{"formula": "Co2 Mo1", "sg": "P6_3/mmc", "case": "on the lattice of TaCo2", "xc": "DFT-PBEsol", "spin polarisation near the Fermi level [%]": -10.80, "largest spin moment on one atom [μB]": 1.283}
{"formula": "Au1 In1 Sn2", "sg": "P-3m1", "xc": "DFT-PBEsol", "density of states within about 0.2 eV of the Fermi level [states/eV per atom]": 0.357, "mean Fermi velocity [10⁵ m/s]": 9.271}
{"formula": "Au2 C1 Ge1 O1", "sg": "Amm2", "xc": "LAK", "remark": "doubtful: it includes the strain energy of another functional's geometry", "formation energy [eV per atom]": 0.51}
{"formula": "Co3 Fe2 Ni3", "sg": "Pmmm", "case": "+1.5% biaxial strain in the (001) plane", "xc": "DFT-PBE", "net magnetic moment [μB per atom]": 1.53}
{"formula": "Al4 Bi1 Sb3", "sg": "P-4m2", "xc": "SevenNet-0+D3(BJ) (machine-learned potential)", "bulk modulus [GPa]": 53}
{"formula": "Si6 Ta2 W1", "sg": "C222", "xc": "PW91", "density of states within about 0.2 eV of the Fermi level [states/eV per atom]": 0.273}
{"formula": "O6 Si2 Zr1", "sg": "C222", "case": "at 2 GPa", "xc": "HSE06@PBE", "theoretical smallest direct gap [eV]": 7.058}
{"formula": "MgZnO2", "sg": "R3m", "xc": "PET-OMAD-S (machine-learned potential)", "shear modulus (Hill average) [GPa]": 42.78, "Young's modulus (Hill average) [GPa]": 115.6, "elastic constant C11 [GPa]": 207.3, "elastic constant C12 [GPa]": 102.0, "elastic constant C13 [GPa]": 82.68, "elastic constant C33 [GPa]": 213.1}